tetragonal CoPb2 (space group No. 140) / PET-OMat-S (machine-learned potential) / shear modulus (Hill average): 22.53 GPa / Young's modulus (Hill average): 58.46 GPa / elastic constant C11: 81.57 GPa / elastic constant C12: 14.33 GPa / elastic constant C13: 40.58 GPa / elastic constant C33: 89.62 GPa
trigonal KLaPbF6 (space group No. 143) / PET-MAD-S 1.6 (machine-learned potential) (remark: without LO-TO splitting) / highest zone-center phonon frequency: 385 cm⁻¹
triclinic ScBi2SbS6 (space group No. 1), -2.4% uniaxial strain along [001] / PET-OMAD-S (machine-learned potential) / volume: 25.2 Å³ per atom
cubic ScAlF6 (space group No. 225) / r2SCAN / density: 2.784 g/cm³ / mean distance to the nearest neighbour: 1.829 Å / lattice constant a: 7.626 Å / mean distance from the Sc site to its 6 nearest neighbours: 2.011 Å
VInO2 (space group R-3m) / LDA / density of states within about 0.2 eV of the Fermi level: 0.764 states/eV per atom / mean Fermi velocity: 2.501 10⁵ m/s / largest spin moment on one atom: 0.000 μB
tetragonal TiTa2W5 (space group No. 139) / r2SCAN / resistivity at 300 K: 9.6 μΩ cm
orthorhombic RhCu2Al3 (space group No. 65) / HSE06 / density of states within about 0.2 eV of the Fermi level: 0.183 states/eV per atom
rhombohedral LuH2Cl (space group No. 166), on the lattice of LuH2Br / DD-r2SCANH / theoretical smallest direct gap: 3.686 eV
cubic CrMn2Pd (space group No. 225) / PBEsol+SOC / net magnetic moment: 2.45 μB per atom
trigonal CaCoPtO6 (space group No. 149), on the lattice of CaIrPtO6 / r2SCAN / mean distance to the nearest neighbour: 1.950 Å / mean distance from the Co site to its 6 nearest neighbours: 1.876 Å
Fr2NbSeBr5 (space group I4mm) / HSE06 / formation energy: -1.45 eV per atom
hexagonal Sr2ZnCuAs2 (space group No. 187) / PET-MAD-S 1.6 (machine-learned potential) / volume: 23.3 Å³ per atom
tetragonal MgZr3 (space group No. 139) / MS-B86bl / theoretical band gap: 0.00 eV
ZrIrZnIn (space group F-43m) / HSE06 (remark: doubtful) / theoretical band gap: 0.22 eV
cubic copper (Cu) (space group No. 225), +2% uniaxial strain along [001] / PBEsol / resistivity times mean free path, ρλ (in the basal plane): 6.552 10⁻¹⁶ Ω m² / resistivity times mean free path, ρλ (along c): 6.469 10⁻¹⁶ Ω m² / energy relative to the unstrained cell: 1.138 meV/atom / uniaxial stress, positive in tension: 1.748 GPa
cubic TaNbWMo (space group No. 216) / PET-OMAD-S (machine-learned potential) (remark: without LO-TO splitting) / highest zone-center phonon frequency: 236 cm⁻¹
triclinic MgGa2SeSTe2 (space group No. 1) / r2SCAN / density: 4.456 g/cm³ / mean distance to the nearest neighbour: 2.439 Å / lattice constant a: 5.872 Å / lattice constant b: 6.106 Å / lattice constant c: 6.884 Å / mean distance from the Ga site to its 4 nearest neighbours: 2.494 Å
cubic PtGeS (space group No. 198) / PET-MAD-S 1.6 (machine-learned potential) / bulk modulus: 144 GPa
monoclinic Rh2CuAl5 (space group No. 6) / MACE-MPA-0 (machine-learned potential) / bulk modulus: 136 GPa
orthorhombic ZrHfNiSi3 (space group No. 38) / HSE06 (remark: without LO-TO splitting) / highest zone-center phonon frequency: 378 cm⁻¹
monoclinic HfMo3SSe5Te2 (space group No. 6) / r2SCAN+rVV10 / density: 7.119 g/cm³ / mean distance to the nearest neighbour: 2.554 Å / lattice constant a: 5.968 Å / lattice constant b: 3.427 Å / lattice constant c: 13.10 Å / β of the conventional cell: 90.31 °
orthorhombic TaMo5 (space group No. 65), +2% biaxial strain in the (001) plane, other dimensions held / PET-OMAD-S (machine-learned potential) / energy relative to the unstrained cell: 20.39 meV/atom / mean in-plane stress, positive in tension: 10.00 GPa
Ag2HgBr2I2 (space group P1), +0.75% biaxial strain in the (010) plane / PET-OMat-S (machine-learned potential) / volume: 37.5 Å³ per atom
rhombohedral Sr2PdSe (space group No. 166), on the lattice of Ba2PdSe / HSE06 / theoretical band gap: 0.97 eV